Simulation summary

Calculations on trigonal dihafnium nitride (P-3m1) with optB86b-vdW yield a mean density of states in a window of roughly ±0.2 eV centred on EF of 0.801 states/eV per atom and an average vF of 3.062 10⁵ m/s. Calculations on the (100) facet of monoclinic Cu₈Al₃ (C2/m) (11.9 Å film) with r²SCAN+D3(BJ) yield a mean density of states in a window of roughly ±0.2 eV centred on EF of 0.359 states/eV per atom. Calculations on the (100) surface of TiPdNiAu (I-4m2) (9.6 Å film) with r²SCAN+rVV10 yield a mean density of states in a window of roughly ±0.2 eV centred on EF of 0.747 states/eV per atom. With BEEF-vdW, we obtain for the (110) facet of tetragonal Sc₅MnCu₄ (P4/mmm) (9.0 Å film) a mean density of states in a window of roughly ±0.2 eV centred on EF of 1.058 states/eV per atom, a degree of spin polarisation around EF of -11.92 % and a maximum spin magnetic moment on a single atom of 3.342 μ_B. With DFT (r2SCAN), we obtain for the (010) facet of monoclinic La₆C₂N (C2/m) (5.5 Å film) a mean density of states in a window of roughly ±0.2 eV centred on EF of 1.146 states/eV per atom. With DFT (PBEsol), we obtain for the (11-20) surface of CuTiGe (P63mc) (4.1 Å film) a mean density of states in a window of roughly ±0.2 eV centred on EF of 0.995 states/eV per atom. With HSEsol, we obtain for Ru3Rh (Imm2) a mean density of states in a window of roughly ±0.2 eV centred on EF of 0.698 states/eV per atom and an average vF of 6.387 10⁵ m/s. Calculations on the (0001) facet of rhombohedral polonium (12.6 Å film) with hybrid DFT (HSE06) (remark: doubtful) yield a mean density of states in a window of roughly ±0.2 eV centred on EF of 0.711 states/eV per atom. Calculations on the (0001) facet of rhombohedral TaCo₂Ni (R-3m) (6.2 Å film) with DFT (PBEsol) yield a mean density of states in a window of roughly ±0.2 eV centred on EF of 1.030 states/eV per atom, a degree of spin polarisation around EF of -68.26 % and a maximum spin magnetic moment on a single atom of 0.794 μ_B. With DFT (PBEsol), we obtain for the (101) facet of ThCr2Si2-type BaRu₂As₂ (I4/mmm) (7.8 Å film) a mean density of states in a window of roughly ±0.2 eV centred on EF of 0.943 states/eV per atom. With DFT (PBEsol), we obtain for the (11-20) facet of α-molybdenum diboride (4.5 Å film) a mean density of states in a window of roughly ±0.2 eV centred on EF of 0.584 states/eV per atom. Calculations on the (11-20) facet of rhombohedral Hf₂ZnN (R-3m) (6.4 Å film) with DFT (PBEsol) yield a mean density of states in a window of roughly ±0.2 eV centred on EF of 0.679 states/eV per atom. Calculations on the (110) surface of Mo3GeSi5 (Imm2) (12.2 Å film) with WC yield a mean density of states in a window of roughly ±0.2 eV centred on EF of 0.318 states/eV per atom. Calculations on hexagonal La₃Pt₂NiSn₃ (P-62m) with DFT (r2SCAN) yield a mean density of states in a window of roughly ±0.2 eV centred on EF of 0.347 states/eV per atom. Calculations on the (110) facet of cubic LaYAg₂ (Fm-3m) (7.8 Å film) with SOGGA (remark: doubtful) yield a mean density of states in a window of roughly ±0.2 eV centred on EF of 1.209 states/eV per atom. With HSE03, we obtain for the (100) facet of tetragonal YbFe₄Ge₂ (P4₂/mnm) (7.1 Å film) a mean density of states in a window of roughly ±0.2 eV centred on EF of 0.415 states/eV per atom, a degree of spin polarisation around EF of -14.16 % and a maximum spin magnetic moment on a single atom of 2.856 μ_B.